DFT results

According to r2SCAN, Ti2CdC (P63/mmc) has a permittivity at 633 nm (ε1) of 0.36 and a permittivity at 633 nm (ε2) of 14.
According to r2SCAN, MgPtAu6 (I4/mmm, No. 139) has a volume of 17.1 Å³/atom.
At the r2SCAN level, MoRh2Zn2 (Cmmm, No. 65) shows an electrons per atom (filled shells, Mo 4d) of 5.1, a band centre from the Fermi level (filled shells, Mo 4d) of -2.82 eV, an electrons per atom (filled shells, Rh 4d) of 8.4, a band centre from the Fermi level (filled shells, Rh 4d) of -2.81 eV, an electrons per atom (filled shells, Zn 3d) of 10 and a band centre from the Fermi level (filled shells, Zn 3d) of -7.31 eV.
At the r2SCAN+U level, MnCrV4O12 (P1) shows a volume of 13.4 Å³/atom.
According to r2SCAN+U+rVV10, (NH4)2Fe(C2O4)Cl3·2H2O (P21/m) has a hole mass (along b) of 2.6 m_e and a hole mass (along a) of 5.5 m_e.
At the r2SCAN level, Ca2Pd3AuAs4 (P-4m2) shows a plasma frequency of 3.89 eV, a rms Fermi velocity of 6.41 ×10⁵ m/s, a resistivity times mean free path of 21.6 ×10⁻¹⁶ Ω m², a lowest plasma frequency of 2.89 eV, a highest plasma frequency of 4.31 eV and a resistivity times mean free path along best axis of 17.6 ×10⁻¹⁶ Ω m².
At the r2SCAN+U level, Li5Cr2V3O10 (P-1, No. 2) shows a net magnetic moment of 0.00 μB/atom.
According to r2SCAN, Ti3Mn2Ir (P4/mmm, No. 123) has a field gradient Vzz (Mn) of 1.92 ×10²¹ V/m², a field gradient's asymmetry (Mn) of 0.00, a quadrupole coupling size (Mn) of 15.3 MHz and a highest NQR line (Mn) of 4.59 MHz.